First-principles data

Q: What does r2SCAN meta-GGA give for the nearest metal to an H on metal at interstitial H (charge -1) in a-In-Zn-O (cation ratio In:Zn = 5:1) (remark: such values missed their lab check; a learned potential made the glass; some sites include a lasting rearrangement of the glass; most sites probably have a lower form)?
A: The size of the quadrupole coupling C_Q of ⁶⁷Zn (mean over 5 sites where that is Zn) is 16.2 MHz, the size of the quadrupole coupling C_Q of ⁶⁷Zn (lowest of 5 sites where that is Zn) is 12.0 MHz, the size of the quadrupole coupling C_Q of ⁶⁷Zn (highest of 5 sites where that is Zn) is 19.7 MHz and the scatter (1σ) of the size of the quadrupole coupling C_Q of ⁶⁷Zn (over 5 sites where that is Zn) is 3.3 MHz.